Calculated properties

Task: estimate the harmonic transition-state theory on r²SCAN+rVV10//rev-vdW-DF2 result for the loss of one H atom from adsorbed PH3 to the Ir(111) surface, leaving PH2* and H* (remark: the same calculation in rev-vdW-DF2 missed its lab check on barriers; the saddle is mainly another motion than the bond's breaking).
Answer: log10 of the forward rate constant in s⁻¹ (200 °C) 9.5, log10 of the forward rate constant in s⁻¹ (300 °C) 9.9, log10 of the forward rate constant in s⁻¹ (400 °C) 10.2, log10 of the backward rate constant in s⁻¹ (300 °C, per site at unit coverages) 2.4 and log10 of the reaction probability per collision from the gas (300 °C) 0.0